First-principles data

crystal & system & method & remark & binding energy (positive if bound) relative to a free NH2 radical, charge 0 before and after [eV] & binding energy (positive if bound) relative to a free NH2 radical, Fermi level at mid-gap of Ge [eV] \\
\hline
a Ge dangling bond (backed by three O) with added NH2 near the interface of GeO2 on Ge(001) & 3.6 Å into the amorphous GeO2 from interface 2 & HISS & one site in one model; a nearby site is lower; a lower state of another sort isn't counted; the site was built around H, so may be tight; a lower structure may be missing; not checked against measurements & 3.75 & 3.75 \\